Formula	Symmetry	System	Functional	Remark	Result
3C-carborundum	F-43m, #216	Se_C, N_defect = 1e20 cm^-3, charge state +2, free-carrier scattering omitted	r2SCAN + T-matrix and Boltzmann transport	this method missed its lab check on dopants that give free carriers; the defect's scattering is probably a little low; may not be converged in the phonon mesh	phonon thermal conductivity at 300 K with defect-induced force-constant changes but no mass difference 351 W/mK
IGZO	R3m, #160	Zr_Zn, ordered structure, +2 charge state, defect concentration 1×10²⁰ cm⁻³, electron-phonon scattering neglected	PBEsol (partly with r2SCAN force constants) + T-matrix and Boltzmann transport	the same calculation in r2SCAN missed its lab check on dopants that give free carriers; the defect's scattering is probably a little low; the real, disordered material conducts heat much less well	300 K lattice thermal conductivity k⊥c 22.4 W/mK; κL ∥ c at 300 K 17.0 W/mK
C	Fd-3m	interstitial Cl, charge +1, no free-carrier scattering	HSE06 (partly with r2SCAN force constants) + T-matrix and Boltzmann transport	the same calculation in r2SCAN missed its lab check on dopants that give free carriers; from a small supercell, whose images affect the defect strongly	κph (T = 300 K, n_def = 1 × 10¹⁷ cm⁻³) 2590 W/mK; phononic thermal conductivity at 300 K with 1 × 10¹⁸ defects per cubic centimeter 2400 W/mK; κL at 300 K with 1 × 10¹⁹ defects/cm³ 1570 W/mK; lattice thermal conductivity κL (300 K, 1e20 defects/cm³) 577 W/mK